Formula	Space group	Case	Theory	Remark	Surface formation energy [J m⁻²]
hcp Hf	P63/mmc	(0001) surface, 15.0 Å film	LDA	-	1.95
tetragonal MgScZr(110) surface	I4mm, No. 107	film thickness 11.3 Å	LDA	doubtful: it includes the strain energy of another functional's geometry	1.57